Task: estimate the HSE06 result for a regular Si–Si bond with a single additional S atom, near the SiO₂/Si-strained Si₀.₅Ge₀.₅(001) interface (d_int = 1.6 Å (in Si₀.₅Ge₀.₅, from interface #1)) (remark: one site in one model; not checked against measurements).
Answer: passivation reaction energy (negative if exothermic) exchanging atoms with orthorhombic S8 (Fermi level at mid-gap of Si0.5Ge0.5) -0.69 eV and passivation reaction energy (negative if exothermic) from H2S, releasing H2 (Fermi level at mid-gap of Si0.5Ge0.5) -0.27 eV

Q: What does HISS give for (Si2O)≡Si• + S near the interface of HfO₂/SiO₂ on Si(001) (0.6 Å into the silicon from its upper (001) interface with SiO₂ (interface 1)) (remark: one site in one model; the site was built around H, so may be tight; a lower structure may be missing; the passivant also bonds to other atoms; its rebonding leaves an atom further out short of a bond; not checked against measurements)?
A: The passivation reaction energy (negative if exothermic) exchanging atoms with orthorhombic S8 (Fermi level at mid-gap of Si) is -0.76 eV and the passivation ΔE (exothermic negative) for reaction with H₂S giving off H₂, Fermi level at gap center of silicon is -0.26 eV.